Simulation summary

crystal & system & method & remark & lower limit of log10 of the uptake rate on H-covered Ru over that on SiO2 (250 °C) & upper limit of log10 of the uptake rate on H-covered Ru over that on SiO2 (250 °C) \\
\hline
Ru(0001), with a full layer of H in fcc hollows versus amorphous SiO2 with 4.1 OH per nm² & initial uptake of MoCl5 after the inhibitor (dimethylamino)trimethylsilane (100 Pa; a layer with a one-molecule gap in each cell wherever it stays), p_precursor = 10 Pa & transition-state theory on rev-vdW-DF2//r²SCAN+rVV10 (no better than guessing on published processes) & this method missed its lab check on sticking probabilities; first steps on ideal surfaces, not a film's selectivity; one patch of a glass that a learned potential made; the limits are for a further step that takes 1 s or no time; the slab has a lower form; this approach missed its lab check on selectivity & -2.9 & 4.4 \\